When an N atom (in a molecule with no bond to the surface; bonded to C and N; accepting an H bond from O) of intact adsorbed 1,2,4-triazole on silanol-terminated SiO2 (α-cristobalite, (101) face) with 4.9 single ≡Si–OH sites per nm² (adsorbed at a surface density of 0.61 × 10¹⁴ per cm²) is calculated with r2SCAN ΔSCF on r2SCAN+rVV10 geometries (remark: its lab check passed, but had no case like this), the N 1s BE (vs. E_vac of the adsorbate-free surface, one-point calibration to experiment) is 406.15 eV.
We ran RPBE ΔSCF on r2SCAN+rVV10 geometries on an N atom (bonded to 2 Si and 2 Ni of the surface) of reacted NO (split into N (on Ni and Si) and O (on Si)) on clean (010) face of orthorhombic NiSi (Pnma, shortest axis b) (adsorbed at a surface density of 0.89 × 10¹⁴ per cm²) (remark: its lab check passed, but had no case like this; the thin slab distorts; the surface is metastable, as it has a lower form; other products may be lower) and found that its Fermi-referenced N 1s XPS binding energy calibrated to a single measured peak is 396.63 eV.